Computed values

At the DFT-HSE06 level, the V_Ru× defect (site 2 of 2) in Ru (R-3m) (cell size N_atoms = 36) shows an average DOS within approximately ±0.4 eV of the Fermi level of 0.719 states/eV per atom. According to DFT-r2SCAN, a (001) slab of zirconium vanadium selenide ZrVSe4 (P21) (13.1 Å thick) has a magnetization M of 0.17 μB/atom. At the r2SCAN+rVV10 level, the S_N defect (next to 4 Al) in ordered Sc0.4Al0.6N (Imm2) (site fraction 1/25) (remark: doubtful: it includes the strain energy of another functional's geometry) shows a substitution energy of 1.79 eV. According to DFT-PBEsol, the (001) surface of VOF (P41212) (6.1 Å film) has a max. atomic spin moment ms of 1.676 Bohr magnetons.